reaction CH3OH* → CH3* + OH* on Ir(111) precovered with 2.5 Me-amd per nm², 1.61 nm² cell, Me-amd: N,N'-dimethylacetamidinate
functional: harmonic transition-state theory on RPBE//rev-vdW-DF2
remark: a lower path, on which other bonds change too, may exist
200 °C forward rate constant, log10(k/s⁻¹): -13.3
300 °C forward rate constant, log10(k/s⁻¹): -8.9
400 °C forward rate constant, log10(k/s⁻¹): -5.7
log10(k$_{rev}$/s⁻¹) at 300 °C, per site at unit coverages: -6.0
log₁₀ of the reaction probability per gas-surface collision at 300 °C, without blocking by the layer: -23.1

CF$_{3}$C(O)$_{2}$CHC(CF$_{3}$)O(ads) → hfac(ads) + O(ads) step on the Rh(100) surface, hfac: hexafluoroacetylacetonate
functional: harmonic transition-state theory on r2SCAN+rVV10//rev-vdW-DF2
remark: the same calculation in rev-vdW-DF2 missed its lab check on barriers; the barrier may be too low, as DFT didn't follow the whole path
200 °C forward rate constant, log10(k/s⁻¹): 7.9
300 °C forward rate constant, log10(k/s⁻¹): 8.8
400 °C forward rate constant, log10(k/s⁻¹): 9.4
log10(k$_{rev}$/s⁻¹) at 300 °C, per site at unit coverages: 1.3

reaction MoH2Cp2* + H* → MoHCp2* + H2* on Mo/Si-terminated tetragonal MoSi2(110)
functional: harmonic transition-state theory on r2SCAN+rVV10//rev-vdW-DF2
remark: the same calculation in rev-vdW-DF2 missed its lab check on barriers
log10(k$_{f}$/s⁻¹) at 200 °C, per site at unit coverages: 8.5
log10(k$_{f}$/s⁻¹) at 300 °C, per site at unit coverages: 9.2
log10(k$_{f}$/s⁻¹) at 400 °C, per site at unit coverages: 9.6
log10(k$_{rev}$/s⁻¹) at 300 °C, per site at unit coverages: 10.8

bond cleavage in SiH$_{2}$Cl$_{2}$* giving SiHCl$_{2}$* + H* on Si-terminated C54-TiSi$_{2}$(111) after preadsorption of 5.9 I atoms nm⁻², slab cell with a surface area of 1.36 nm²
functional: harmonic transition-state theory on optB88-vdW//rev-vdW-DF2
remark: the same calculation in rev-vdW-DF2 missed its lab check on clean surfaces' barriers; the surface itself rearranges; the layer rearranges into a lower form than its reference; the layer has a lower arrangement that the search missed; counts from the reactant's rearranged layer; the top may be too high, as its layer is in a higher form than the reactant's
200 °C forward rate constant, log10(k/s⁻¹): -0.6
300 °C forward rate constant, log10(k/s⁻¹): 1.5
400 °C forward rate constant, log10(k/s⁻¹): 3.0

the reaction SiF2I* → SiF2* + I* on Si-terminated HfSi(210) (axes b < c < a)
functional: harmonic transition-state theory on RPBE//rev-vdW-DF2
200 °C forward rate constant, log10(k/s⁻¹): 12.0
300 °C forward rate constant, log10(k/s⁻¹): 12.1
400 °C forward rate constant, log10(k/s⁻¹): 12.2
log10(k$_{rev}$/s⁻¹) at 300 °C, per site at unit coverages: 11.4

reaction Mo(CH2CHCH2)Cp(CO)2* → Mo(CH2CCH2)Cp(CO)2* + H* on Mo(321) precovered with 10.8 H per nm², slab cell with a surface area of 1.67 nm²
functional: harmonic transition-state theory on rev-vdW-DF2
remark: this method missed its lab check on clean surfaces' barriers; an adsorbate's ring lies on the surface, and has nearly left its metal; the barrier may be too low, as DFT didn't follow the whole path; may be too fast, as any rise to the separated fragments isn't counted
200 °C forward rate constant, log10(k/s⁻¹): 11.8
300 °C forward rate constant, log10(k/s⁻¹): 12.1
400 °C forward rate constant, log10(k/s⁻¹): 12.4

*Ni(CH$_{2}$CHCH$_{2}$)$_{2}$ + *O → *Ni(CH$_{2}$CHCH$_{2}$) + *CH$_{2}$CHCH$_{2}$O on Ni(111)
functional: harmonic transition-state theory on rev-vdW-DF2
remark: this method missed its lab check on barriers; the saddle is only one stage's, and another may be higher; DFT didn't follow the whole path
log10(k$_{f}$/s⁻¹) at 200 °C, per site at unit coverages: -1.2
log10(k$_{f}$/s⁻¹) at 300 °C, per site at unit coverages: 1.4
log10(k$_{f}$/s⁻¹) at 400 °C, per site at unit coverages: 3.2
log10(k$_{rev}$/s⁻¹) at 300 °C, per site at unit coverages: 5.8

reaction Zr(cyclo[C(CH2)CHCHCHCH])(CH3O)(MeCp)(CH3)* → Zr(CH3O)(MeCp)(CH3)* + cyclo[C(CH2)CHCHCHCH]* on Al-terminated D023-ZrAl3(110)
functional: harmonic transition-state theory on r2SCAN+rVV10//rev-vdW-DF2
remark: the same calculation in rev-vdW-DF2 missed its lab check on barriers; the saddle is mainly another motion than the bond's breaking
200 °C forward rate constant, log10(k/s⁻¹): 0.2
300 °C forward rate constant, log10(k/s⁻¹): 2.3
400 °C forward rate constant, log10(k/s⁻¹): 3.8
log10(k$_{rev}$/s⁻¹) at 300 °C, per site at unit coverages: -2.9

the reaction W(C2H4)Cl5* → WCl5* + C2H4* on W(110)
functional: harmonic transition-state theory on rev-vdW-DF2
remark: this method missed its lab check on barriers; the path may rise further; only an estimate, as no saddle converged
200 °C forward rate constant, log10(k/s⁻¹): 12.0
300 °C forward rate constant, log10(k/s⁻¹): 12.0
400 °C forward rate constant, log10(k/s⁻¹): 12.0
log10(k$_{rev}$/s⁻¹) at 300 °C, per site at unit coverages: -19.7

CH$_{3}$OH(ads) → CH$_{3}$(ads) + OH(ads) on F-covered Ru(0001), initial F coverage 11.8 atoms nm⁻², slab cell with a surface area of 1.02 nm²
functional: harmonic transition-state theory on RPBE//rev-vdW-DF2
200 °C forward rate constant, log10(k/s⁻¹): -15.7
300 °C forward rate constant, log10(k/s⁻¹): -10.7
400 °C forward rate constant, log10(k/s⁻¹): -7.2
log10(k$_{rev}$/s⁻¹) at 300 °C, per site at unit coverages: 2.6
log₁₀ of the reaction probability per gas-surface collision at 300 °C, without blocking by the layer: -23.7

decomposition of surface-bound Ni(C$_{2}$H$_{5}$)Cl to surface-bound NiCl and C$_{2}$H$_{5}$ on aluminum-terminated Ni$_{2}$Al$_{3}$(10-11)
functional: harmonic transition-state theory on r2SCAN+rVV10//rev-vdW-DF2
remark: the same calculation in rev-vdW-DF2 missed its lab check on barriers
200 °C forward rate constant, log10(k/s⁻¹): 6.3
300 °C forward rate constant, log10(k/s⁻¹): 7.4
400 °C forward rate constant, log10(k/s⁻¹): 8.1
log10(k$_{rev}$/s⁻¹) at 300 °C, per site at unit coverages: 4.8

formation of SiCl$_{3}$* and H* from SiHCl$_{3}$* on the Co/Si-terminated CoSi(100) slab with Cl preadsorbed at an areal density of 8.5 nm⁻², slab cell with a surface area of 1.17 nm²
functional: harmonic transition-state theory on RPBE//rev-vdW-DF2
remark: the surface itself rearranges; the layer rearranges into a higher form than its reference, and a lower one may exist; may be too fast, as any rise to the separated fragments isn't counted; the reactant is unbound in this method, so this means little
200 °C forward rate constant, log10(k/s⁻¹): -25.7
300 °C forward rate constant, log10(k/s⁻¹): -19.1
400 °C forward rate constant, log10(k/s⁻¹): -14.5

the reaction CoCp(CO)2* → CoCp(CO)* + CO* on Si-terminated CoSi2(111) precovered with 8.1 Cl per nm², 1.49 nm² cell
functional: harmonic transition-state theory on r2SCAN+rVV10//rev-vdW-DF2
remark: the same calculation in rev-vdW-DF2 missed its lab check on clean surfaces' barriers; the surface itself rearranges; may be too fast, as any rise to the separated fragments isn't counted
200 °C forward rate constant, log10(k/s⁻¹): 0.5
300 °C forward rate constant, log10(k/s⁻¹): 2.8
400 °C forward rate constant, log10(k/s⁻¹): 4.3
log₁₀ of the reaction probability per gas-surface collision at 300 °C, without blocking by the layer: -9.6

the reaction Ni(iPr-amd)2* → Ni(iPr-amd)* + iPr-amd* on Al/Ni-terminated NiAl(110) precovered with 21.9 Ni per nm², 1.64 nm² cell, iPr-amd: N,N'-diisopropylacetamidinate
functional: harmonic transition-state theory on r2SCAN+rVV10//rev-vdW-DF2
remark: the same calculation in rev-vdW-DF2 missed its lab check on clean surfaces' barriers; may include the slab's own magnetism; the barrier may be far too high, as the path may not begin at the reactant's lowest pose; the surface itself rearranges; the program warned about an electronic state; may be too fast, as any rise to the separated fragments isn't counted
200 °C forward rate constant, log10(k/s⁻¹): 7.2
300 °C forward rate constant, log10(k/s⁻¹): 8.0
400 °C forward rate constant, log10(k/s⁻¹): 8.6

elementary step CHCHN* → HCN* + CH* over (Ni,Si)-terminated NiSi(010) indexed with b < a < c
functional: harmonic transition-state theory on optB88-vdW//rev-vdW-DF2
remark: the same calculation in rev-vdW-DF2 missed its lab check on barriers; the barrier may be too low, as DFT didn't follow the whole path
200 °C forward rate constant, log10(k/s⁻¹): -0.2
300 °C forward rate constant, log10(k/s⁻¹): 2.2
400 °C forward rate constant, log10(k/s⁻¹): 3.8
log10(k$_{rev}$/s⁻¹) at 300 °C, per site at unit coverages: 2.6

Al(C$_{2}$H$_{5}$)$_{3}$* → Al(C$_{2}$H$_{5}$)$_{2}$* + C$_{2}$H$_{5}$* step on Al-terminated Al$_{3}$Ta(110) already holding 2.9 N(CH$_{3}$)$_{2}$* per nm², slab cell with a surface area of 1.4 nm²
functional: harmonic transition-state theory on r2SCAN+rVV10//rev-vdW-DF2
remark: the same calculation in rev-vdW-DF2 missed its lab check on clean surfaces' barriers; it may split as it lands; the layer rearranges into a higher form than its reference, and a lower one may exist; may be too fast, as any rise to the separated fragments isn't counted
200 °C forward rate constant, log10(k/s⁻¹): 9.9
300 °C forward rate constant, log10(k/s⁻¹): 9.9
400 °C forward rate constant, log10(k/s⁻¹): 10.0